crystal & case & functional & remark & result \\
\hline
pair of neutral Ca and Au atoms in vacuum & CM-frame energies, classical scattering off the repulsive wall of the lowest electronic state found & scalar-relativistic Hartree-Fock & not checked against measurements & MTCS at 100 eV 4.50 Å²; MTCS at 300 eV 2.79 Å²; MTCS at 1000 eV 1.55 Å²; MTCS at 3000 eV 0.813 Å² \\
pair of neutral Mg and Se atoms in vacuum & CM-frame energies, classical scattering off the repulsive wall of the lowest electronic state found & scalar-relativistic LDA & not checked against measurements & MTCS at 100 eV 3.11 Å²; MTCS at 300 eV 1.80 Å²; MTCS at 1000 eV 0.901 Å²; MTCS at 3000 eV 0.412 Å² \\
pair of neutral Al and Ba atoms in vacuum & CM-frame energies, classical scattering off the repulsive wall of the lowest electronic state found & scalar-relativistic MP2 & not checked against measurements; less sure, as one determinant describes the pair poorly & MTCS at 3000 eV 0.586 Å² \\
pair of neutral Ga and Rb atoms in vacuum & CM-frame energies, classical scattering off the repulsive wall of the lowest electronic state found & scalar-relativistic ωB97M-V & not checked against measurements & MTCS at 100 eV 4.27 Å²; MTCS at 300 eV 2.55 Å²; MTCS at 1000 eV 1.40 Å²; MTCS at 3000 eV 0.734 Å² \\
pair of neutral C and Cl atoms in vacuum & CM-frame energies, classical scattering off the repulsive wall of the lowest electronic state found & scalar-relativistic LDA & not checked against measurements & MTCS at 100 eV 1.98 Å²; MTCS at 300 eV 1.05 Å²; MTCS at 1000 eV 0.420 Å²; MTCS at 3000 eV 0.160 Å² \\
pair of neutral Mo and W atoms in vacuum & CM-frame energies, classical scattering off the repulsive wall of the lowest electronic state found & scalar-relativistic ωB97M-V & not checked against measurements & MTCS at 100 eV 4.62 Å²; MTCS at 300 eV 3.18 Å²; MTCS at 1000 eV 1.90 Å²; MTCS at 3000 eV 1.07 Å² \\
pair of neutral Al and Pd atoms in vacuum & CM-frame energies, classical scattering off the repulsive wall of the lowest electronic state found & scalar-relativistic r2SCAN & not checked against measurements & MTCS at 100 eV 3.59 Å²; MTCS at 300 eV 2.21 Å²; MTCS at 1000 eV 1.10 Å²; MTCS at 3000 eV 0.528 Å² \\
pair of neutral Tc and Lu atoms in vacuum & CM-frame energies, classical scattering off the repulsive wall of the lowest electronic state found & scalar-relativistic ωB97M-V & not checked against measurements & MTCS at 100 eV 4.60 Å²; MTCS at 300 eV 3.12 Å²; MTCS at 1000 eV 1.86 Å²; MTCS at 3000 eV 1.05 Å² \\
pair of neutral F and In atoms in vacuum & CM-frame energies, classical scattering off the repulsive wall of the lowest electronic state found & scalar-relativistic PBE0 & not checked against measurements & MTCS at 100 eV 3.19 Å²; MTCS at 300 eV 1.87 Å²; MTCS at 1000 eV 0.932 Å²; MTCS at 3000 eV 0.432 Å² \\
pair of neutral B and Fe atoms in vacuum & CM-frame energies, classical scattering off the repulsive wall of the lowest electronic state found & scalar-relativistic CCSD(T) & not checked against measurements & MTCS at 100 eV 1.73 Å²; MTCS at 300 eV 0.983 Å²; MTCS at 1000 eV 0.431 Å²; MTCS at 3000 eV 0.174 Å² \\
pair of neutral Br and Sr atoms in vacuum & CM-frame energies, classical scattering off the repulsive wall of the lowest electronic state found & scalar-relativistic CCSD(T) & not checked against measurements & MTCS at 100 eV 5.03 Å²; MTCS at 300 eV 2.96 Å²; MTCS at 1000 eV 1.52 Å²; MTCS at 3000 eV 0.800 Å² \\
pair of neutral Mn and Ge atoms in vacuum & CM-frame energies, classical scattering off the repulsive wall of the lowest electronic state found & scalar-relativistic MP2 & not checked against measurements; less sure, as one determinant describes the pair poorly & MTCS at 100 eV 3.63 Å²; MTCS at 300 eV 2.24 Å² \\
an isolated pair of neutral Ge and Cs atoms & lowest electronic state found, classical scattering by the repulsive part of the potential, by centre-of-mass energy & scalar-relativistic LDA & not checked against measurements & MTCS at 100 eV 5.07 Å²; MTCS at 300 eV 3.09 Å²; MTCS at 1000 eV 1.71 Å²; MTCS at 3000 eV 0.894 Å² \\
pair of neutral N and Rb atoms in vacuum & CM-frame energies, classical scattering off the repulsive wall of the lowest electronic state found & scalar-relativistic ωB97M-V & not checked against measurements & MTCS at 100 eV 2.58 Å²; MTCS at 300 eV 1.52 Å²; MTCS at 1000 eV 0.703 Å²; MTCS at 3000 eV 0.307 Å² \\
an isolated pair of neutral Ar and Hg atoms & lowest electronic state found, classical scattering by the repulsive part of the potential, by centre-of-mass energy & scalar-relativistic Hartree-Fock & not checked against measurements & MTCS at 100 eV 4.66 Å²; MTCS at 300 eV 2.81 Å²; MTCS at 1000 eV 1.52 Å²; MTCS at 3000 eV 0.784 Å² \\
pair of neutral O and W atoms in vacuum & CM-frame energies, classical scattering off the repulsive wall of the lowest electronic state found & scalar-relativistic MP2 & not checked against measurements & MTCS at 100 eV 2.70 Å²; MTCS at 300 eV 1.72 Å²; MTCS at 1000 eV 0.912 Å²; MTCS at 3000 eV 0.445 Å² \\
pair of neutral Ni and As atoms in vacuum & CM-frame energies, classical scattering off the repulsive wall of the lowest electronic state found & scalar-relativistic MP2 & not checked against measurements; far from CCSD(T), as second order isn't enough & MTCS at 100 eV 3.54 Å² \\
pair of neutral Sn and Ir atoms in vacuum & CM-frame energies, classical scattering off the repulsive wall of the lowest electronic state found & scalar-relativistic ωB97M-V & not checked against measurements & MTCS at 100 eV 5.61 Å²; MTCS at 300 eV 3.70 Å²; MTCS at 1000 eV 2.14 Å²; MTCS at 3000 eV 1.21 Å² \\
an isolated pair of neutral Hf and Au atoms & lowest electronic state found, classical scattering by the repulsive part of the potential, by centre-of-mass energy & scalar-relativistic Hartree-Fock & not checked against measurements & MTCS at 100 eV 5.44 Å²; MTCS at 300 eV 3.62 Å²; MTCS at 1000 eV 2.18 Å²; MTCS at 3000 eV 1.29 Å² \\
pair of neutral Mg and Si atoms in vacuum & CM-frame energies, classical scattering off the repulsive wall of the lowest electronic state found & scalar-relativistic LDA & not checked against measurements & MTCS at 100 eV 2.51 Å²; MTCS at 300 eV 1.37 Å²; MTCS at 1000 eV 0.600 Å²; MTCS at 3000 eV 0.237 Å² \\
pair of neutral Li and Al atoms in vacuum & CM-frame energies, classical scattering off the repulsive wall of the lowest electronic state found & scalar-relativistic Hartree-Fock & not checked against measurements & MTCS at 100 eV 1.35 Å²; MTCS at 300 eV 0.632 Å²; MTCS at 1000 eV 0.203 Å²; MTCS at 3000 eV 0.0609 Å² \\
pair of neutral Mn and Br atoms in vacuum & CM-frame energies, classical scattering off the repulsive wall of the lowest electronic state found & scalar-relativistic Hartree-Fock & not checked against measurements & MTCS at 100 eV 4.01 Å²; MTCS at 300 eV 2.43 Å²; MTCS at 1000 eV 1.27 Å²; MTCS at 3000 eV 0.624 Å² \\
pair of neutral Cr and Cu atoms in vacuum & CM-frame energies, classical scattering off the repulsive wall of the lowest electronic state found & scalar-relativistic r2SCAN & not checked against measurements & MTCS at 100 eV 3.24 Å²; MTCS at 300 eV 1.97 Å²; MTCS at 1000 eV 1.05 Å²; MTCS at 3000 eV 0.552 Å² \\
pair of neutral Cd and Sn atoms in vacuum & CM-frame energies, classical scattering off the repulsive wall of the lowest electronic state found & scalar-relativistic CCSD(T) & not checked against measurements & MTCS at 100 eV 5.45 Å²; MTCS at 300 eV 3.58 Å² \\
pair of neutral P and Ti atoms in vacuum & CM-frame energies, classical scattering off the repulsive wall of the lowest electronic state found & scalar-relativistic CCSD(T) & not checked against measurements; less sure, as one determinant describes the pair poorly & MTCS at 100 eV 3.18 Å²; MTCS at 300 eV 1.89 Å²; MTCS at 1000 eV 0.850 Å²; MTCS at 3000 eV 0.376 Å² \\
pair of neutral B and Sn atoms in vacuum & CM-frame energies, classical scattering off the repulsive wall of the lowest electronic state found & scalar-relativistic r2SCAN & not checked against measurements & MTCS at 100 eV 2.63 Å²; MTCS at 300 eV 1.47 Å²; MTCS at 1000 eV 0.684 Å²; MTCS at 3000 eV 0.289 Å² \\
pair of neutral Fe and Cd atoms in vacuum & CM-frame energies, classical scattering off the repulsive wall of the lowest electronic state found & scalar-relativistic MP2 & not checked against measurements; less sure, as one determinant describes the pair poorly; far from CCSD(T), as second order isn't enough & MTCS at 100 eV 4.26 Å²; MTCS at 300 eV 2.61 Å²; MTCS at 1000 eV 1.41 Å²; MTCS at 3000 eV 0.764 Å² \\
an isolated pair of neutral Na and Cl atoms & lowest electronic state found, classical scattering by the repulsive part of the potential, by centre-of-mass energy & scalar-relativistic MP2 & not checked against measurements & MTCS at 100 eV 2.58 Å²; MTCS at 300 eV 1.39 Å²; MTCS at 1000 eV 0.647 Å²; MTCS at 3000 eV 0.257 Å² \\
pair of neutral P and Se atoms in vacuum & CM-frame energies, classical scattering off the repulsive wall of the lowest electronic state found & scalar-relativistic CCSD(T) & not checked against measurements & MTCS at 100 eV 3.59 Å²; MTCS at 300 eV 2.05 Å²; MTCS at 1000 eV 1.03 Å² \\
pair of neutral C and S atoms in vacuum & CM-frame energies, classical scattering off the repulsive wall of the lowest electronic state found & scalar-relativistic Hartree-Fock & not checked against measurements & MTCS at 100 eV 2.01 Å²; MTCS at 300 eV 1.02 Å²; MTCS at 1000 eV 0.409 Å² \\
pair of neutral Pd and Pt atoms in vacuum & CM-frame energies, classical scattering off the repulsive wall of the lowest electronic state found & scalar-relativistic r2SCAN & not checked against measurements & MTCS at 100 eV 5.22 Å²; MTCS at 300 eV 3.46 Å²; MTCS at 1000 eV 2.05 Å²; MTCS at 3000 eV 1.17 Å² \\
pair of neutral P and La atoms in vacuum & CM-frame energies, classical scattering off the repulsive wall of the lowest electronic state found & scalar-relativistic MP2 & not checked against measurements; less sure, as one determinant describes the pair poorly & MTCS at 100 eV 4.66 Å²; MTCS at 300 eV 2.74 Å²; MTCS at 1000 eV 1.33 Å² \\